Computed values

arsenic impurity occupying germanium site 3 in plane 5, surrounded by 2 Ge and 2 Si, at an amorphous Ti0.50(Si,Ge)0.50 contact on Si0.5Ge0.5 (sample 22)
functional: HSE06 with spin–orbit coupling
segregation energy ΔE_seg vs. bulk: -0.44 eV
electron barrier height shift: -0.857 eV

S hop via Si3+–O–Si4+ in model E of the SiO2/Si(111) interface (crossing 45, ∠Si–O–Si = 151°)
functional: HSE06 (VASP, on relaxed structures, arrangements: 3)
energy change ΔE of the diffusion jump: 0.580 eV

S-on-Ge defect in atomic layer 5 (site 8, next to 1 Ge and 3 Si atoms) of the Si0.5Ge0.5/amorphous Ti0.50(Si,Ge)0.50 junction, wide sample 3
functional: r2SCAN (VASP, unrelaxed)
segregation energy ΔE_seg vs. bulk: -0.51 eV
electron barrier height shift: -0.557 eV

P-for-Si substitution in layer 2 of a-Ti0.50Si0.50/Si interface sample 26 (site 2, NN: 1 Ti + 4 Si)
functional: r2SCAN (VASP, unrelaxed, k points: 4)
segregation energy ΔE_seg vs. bulk: -0.32 eV
electron barrier height shift: -0.141 eV

substitutional B on Si site 1 of plane 4, with 4 Si nearest neighbors, in sample 5 of an amorphous Ti0.50Si0.50 contact to Si
functional: r2SCAN (our DFT code, on VASP's structure)
segregation energy ΔE_seg vs. bulk: -0.9 eV
electron barrier height shift: 0.567 eV

Ru (10-14) grain boundary (structure 2) with S at interstitial site 3
functional: r2SCAN meta-GGA
energy of segregation per defect: -2.83 eV
specific grain-boundary energy: 0.28 J m⁻²
excess volume: 0.568 Å
specific resistance: 0.603 fΩ m²

amorphous Ti0.50Si0.50 contact on Si (wide sample 9) with As in place of the Si atom at site 1 in the film (adjacent to 2 Ti and 2 Si)
functional: r2SCAN meta-GGA
volume change on adding the dopant: 1.06 Å^3
post-dopant-removal residual energy: 0.0025 eV
abs(ΔV) remaining after removal of the dopant: 0.89 Å^3

a Σ3(111) grain boundary in Mo
functional: r2SCAN (VASP, on a learned potential's structure, cutoff ev: 450, grain ang: 15, mesh ang: 45, relaxed ang: 10, semicore: True)
specific grain-boundary energy: 2.062 J m⁻²

pathway for AlH insertion into the H3CH2Si-NHSiH3 bond
functional: CCSD(T) at the basis limit
binding energy Eb of the complex: 43.74 kJ/mol
energy of the insertion transition state relative to the free reactants: 43.61 kJ/mol
ΔEr: -154.18 kJ/mol

As for Si in plane 2 (site 4, with 4 Si as neighbours) at a contact of amorphous Pt0.50Si0.50 on Si, sample 2
functional: r2SCAN (our DFT code, on VASP's structure, k points: 4, spin orbit: False)
segregation energy ΔE_seg vs. bulk: -0.92 eV
electron barrier height shift: -0.329 eV

Mg hopping along O-Sn(for Si⁴⁺)-O at a Si(110)/SiO2 interface, model A (around 20: Si-O-Si 139° and 135°)
functional: r2SCAN (CP2K, relaxed)
E_form vs. the atom in crystalline Si: -6.09 eV

(10-14) grain boundary in Ru with a vacancy at the expanded site
functional: r2SCAN meta-GGA
excess volume: 0.704 Å
specific resistance: 0.665 fΩ m²

adsorbed oxygen on a single-layer Ni skin on Co(0001) (slab strained by -3%)
functional: the mean of r2SCAN and BEEF-vdW
adsorption energy of atomic oxygen at 1/4 monolayer coverage: -2.04 eV
Δφ(θ = 1/4 ML): 1.05 eV
energy to exchange the top two layers with adsorbed oxygen: -0.14 eV/atom

Si hopping along Si⁴⁺-S(for O)-Si⁴⁺ in amorphous SiO2, model B (across 9: Si-O-Si 129°) at -3.9% strain with charge +1
functional: HSE06 (CP2K, on relaxed structures, arrangements: 3, force limit: 0.015, mesh basis: TZV2P)
energy change ΔE of the diffusion jump: 0.230 eV

Ru (10-15) GB with S_i (site 3) + O_Ru (loose site)
functional: r2SCAN (VASP, on a learned potential's structure, coarse mesh)
energy of segregation per defect: -1.45 eV

P migration along Si³⁺-O-Si⁴⁺ at the Si(110)/SiO2 interface under +3.5% strain (model A, across site 19, Si-O-Si angle 143°)
functional: HSE06 (VASP, on relaxed structures, force limit: 0.12, test path: True)
migration energy barrier: 0.21 eV

silicon atom hopping along the O-Si⁴⁺-O linkage at a rough interface between Si(001) and SiO2 (around site 8, Si-O-Si bond angles of 128° and 133°) at a strain of +0.3%
functional: HSE06 (VASP, on a learned potential's structure, mesh: 2)
E_form vs. the atom in crystalline Si: 2.67 eV

Se for Ge in plane 3 (site 3, with 3 Ge and 1 Si as neighbours) at a contact of amorphous Ti0.62(Si,Ge)0.38 on Si0.5Ge0.5, sample 4
functional: r2SCAN (our DFT code, on VASP's structure)
segregation energy ΔE_seg vs. bulk: -1.08 eV
electron barrier height shift: -0.366 eV

phosphorus jump along the O–Ge–O linkage, where germanium replaces Si⁴⁺, around site 32 in model A of the Si(001)–SiO2 interface (Si–O–Si bond angles 167° and 165°)
functional: HSE06 (CP2K, on relaxed structures, arrangements: 3)
energy change ΔE of the diffusion jump: -0.320 eV

lead hop from Si(II) to Si(IV) across bridge 26 (Si–O–Si angle 159°), with sulfur replacing the bridging oxygen, at a rough interface between (001) silicon and SiO2
functional: r2SCAN (CP2K, relaxed, arrangements: 3, force limit: 0.02)
energy change ΔE of the diffusion jump: 0.160 eV

Ge hop at Si(110)/SiO2 (interface model G, path Si⁰-Ge-CH2 with Ge replacing Si³⁺ and CH2 replacing O, entry #12, Si-Si = 2.52 Å, Si-O-Si = 132°, strain ε = +4.0%)
functional: HSE06 (VASP, on a learned potential's structure, mesh: 2, spin orbit: False)
energy change ΔE of the diffusion jump: 1.02 eV

substitutional Sn on Si site 1 of plane 4, with 4 Si nearest neighbors, in sample 14 of an amorphous Ti0.50Si0.50 contact to Si
functional: HSE06 (our DFT code, unrelaxed, k points: 2, spin orbit: False)
segregation energy ΔE_seg vs. bulk: -0.04 eV
electron barrier height shift: -0.008 eV

substitutional P on Si site 2 of plane 2, with 4 Si nearest neighbors, in sample 2 of an amorphous Ni0.50Si0.50 contact to Si
functional: r2SCAN (VASP, unrelaxed, cells: 4)
segregation energy ΔE_seg vs. bulk: -0.72 eV
electron barrier height shift: -0.506 eV

C-decorated Co Σ9(114) grain boundary (GB variant 2, interstitial sites 1 and 3 both occupied)
functional: LDA (VASP, mesh ang: 32)
energy of segregation per defect: -0.13 eV
specific grain-boundary energy: 1.11 J m⁻²

oxygen on Ti(0001), after 123 L of O2 at 400 K
functional: r2SCAN (VASP)
differential O adsorption energy at the final coverage: -4.74 eV
average O adsorption energy: -5.90 eV

adsorbed oxygen on a single-layer Ir skin on Rh(111) (slab strained by -3.7%)
functional: the mean of r2SCAN and BEEF-vdW
adsorption energy of atomic oxygen at 1/4 monolayer coverage: -1.34 eV
energy to exchange the top two layers with adsorbed oxygen: -0.18 eV/atom

Se for Si in the film (site 1, with 2 Ti and 4 Si as neighbours) at a contact of amorphous Ti0.50Si0.50 on Si, wide sample 4
functional: r2SCAN meta-GGA
volume change on adding the dopant: 5.70 Å^3
post-dopant-removal residual energy: -0.020 eV
abs(ΔV) remaining after removal of the dopant: 2.1 Å^3

pathway for SiH2 insertion into the H3Si-SiHCl2 bond
functional: CCSD(T) at the basis limit
energy of the insertion transition state relative to the free reactants: 5.26 kJ/mol
ΔEr: -231.16 kJ/mol

a Σ11(113) grain boundary in Cu with C in hole 1 and C in hole 3, in a 3-fold cell
functional: r2SCAN meta-GGA
energy of segregation per defect: -0.68 eV
specific grain-boundary energy: -0.33 J m⁻²
excess volume: 0.560 Å
specific resistance: 0.638 fΩ m²

pathway for SiCl2 insertion into the H3Si-NH2 bond
functional: ωB97M-V (PySCF, def2-TZVPD)
ΔEr: -151.11 kJ/mol

(11-23) grain boundary in ruthenium co-doped with C (interstice 1 and the compressed substitutional site) and S (interstice 2), with the expanded lattice site vacant
functional: LDA (SIESTA, on a learned potential's structure, single-ζ)
specific resistance: 0.803 fΩ m²

a Σ11(332) grain boundary in W with B in hole 2 and N in hole 3 and Si for its roomy atom
functional: r2SCAN (CP2K, on a learned potential's structure, mesh ang: 28, transmission mesh ang: 130)
specific resistance: 2.091 fΩ m²